Crystal, Space group, Theory, Remark, net magnetization [Bohr magnetons per atom]
BaFeSn intermetallic, No. 2, DFT-r2SCAN, the magnetic order is undecided, 0.91
erbium nickel scandium oxide (ErNi₂ScO₅), No. 2, r²SCAN+U, 4f moments left out, 0.00
CdI2-type SiS₂, -, r²SCAN+rVV10, -, 0.00
Sr2ZrSe4, Cm, DFT-r2SCAN, -, 0.00
Pt4Si, Ccce, DFT-r2SCAN, -, 0.00
LiFe₃Pd₄Al₈ intermetallic, No. 221, DFT-r2SCAN, -, 0.09
hafnium selenide (Hf₂Se₃), No. 9, DFT-r2SCAN, -, 0.00
Ba3LaNb3O12, P-1, DFT-r2SCAN, -, 0.00
yttrium copper oxide (YCu₃O₆), No. 88, DFT-r2SCAN, -, 0.00
calcium vanadium carbide (CaVC), No. 2, DFT-r2SCAN, -, 0.00
aluminum ruthenium oxide (Al₂RuO₆), No. 113, DFT-r2SCAN, -, 0.00
iron molybdenum oxide (Fe₂MoO₆), No. 113, r²SCAN+U, -, 0.00